Calculated properties

Calculations on GdScO3 in its perovskite form ((001) layer biaxially strained by +1%, P21/m space group, pseudocubic a axis no longer than b) with PBEsol on r²SCAN+rVV10 geometries (remark: not checked against measurements) yield a mean Born effective charge of Gd along a of 4.05 e, a mean Born effective charge of Gd along b of 3.49 e, a mean Born effective charge of Gd along c of 4.04 e, a mean Born effective charge of Sc along a of 4.05 e, a mean Born effective charge of Sc along b of 3.93 e and a mean Born effective charge of Sc along c of 4.12 e.